DFT results

Calculations on the antimony–platinum complex (Sb_{Si}–Pt_{Si}) in diamond cubic elemental silicon (charge 0, spin 1/2, about Cs symmetry) with PBEsol on HSE06 geometries yield a spin population summed over all Pt atoms of 0.17 electrons, a spin population summed over all Sb atoms of 0.02 electrons and a spin population summed over all Si atoms of 0.81 electrons.